DFT results

B3LYP-D4/C-PCM gives the second transition state in the aqueous cleavage of the Si-O bond of Si(OSiH3)2F-OSiH3 (a cluster model of SiO2) by water (helped by F⁻) (3 further explicit waters, etchant at 1 mol/L, associative path; at this point: 2 H transfers) a Si-O distance (bond to the leaving group) of 1.665 Å and a magnitude of the imaginary frequency of 612 cm-1.